DFT-HSE06 predicts that 27R-SiC has a lowest ω_opt(Γ) (< 0 if imaginary) of 103.0 cm^-1.